First-principles data

r²SCAN with a full core hole predicts that the O atom (of those within 4 Å) whose 1s level changes most at an O vacancy (charge 0) in amorphous InGaZnO4 with a low mass density of 5.24 g cm⁻³ (remark: such values missed their lab check; a learned potential made the glass; some sites include a lasting rearrangement of the glass) has a ΔE_onset at the O K absorption edge (same atom, with defect minus without), mean over 17 sites of -0.18 eV, a change in onset energy of an atom's O K-edge absorption on introducing the defect, lowest of 17 sites of -0.71 eV, a displacement of the oxygen K-edge absorption threshold energy from the same atom's defect-free value, maximum over 17 sites of 0.86 eV, a site-to-site variation in the shift of the oxygen K-edge onset (1σ, 17 sites) of 0.40 eV, an O K-edge XANES onset energy shift with respect to the same atom in the defect-free host, averaged over the 4 sites where the absorber is bonded to 1 In and 2 Ga of 0.03 eV and a shift of the onset of the O K-edge absorption (relative to the same atom without the defect, mean over the 3 sites where it's bonded to 1 In, 1 Ga and 1 Zn) of -0.19 eV.